Computed values

LuScGe2O7 (No. 5) by DFT-PBEsol (remark: doubtful) → hole effective mass m_h* harmonically averaged over directions 2.453 mₑ
YScAlN3 (No. 47) by WC → hole effective mass m_h* harmonically averaged over directions 0.410 mₑ
defect chalcopyrite CdIn2Se4 (No. 82) by rSCAN → hole effective mass m_h* harmonically averaged over directions 0.337 mₑ
ScInGa2Al4O12 (No. 6) by DFT-PBEsol (remark: doubtful) → hole effective mass m_h* harmonically averaged over directions 2.946 mₑ
SnHf2SiO8 (Imm2) by DFT (r2SCAN) → hole effective mass m_h* harmonically averaged over directions 1.730 mₑ, ΔE_mix vs. Immm SnSi3O8 and Immm SnHf3O8 75.45 meV per atom
SnSiO4 (C2221) by revPBE+D3(BJ) → hole effective mass m_h* harmonically averaged over directions 3.490 mₑ
InAl3Ga2N6 (No. 6) by DFT-PBE (remark: doubtful) → hole effective mass m_h* harmonically averaged over directions 0.597 mₑ
beta-ZrNCl, free-standing 2D crystal, 2-layer-thick film by DFT (r2SCAN) → hole effective mass m_h* harmonically averaged over directions 1.374 mₑ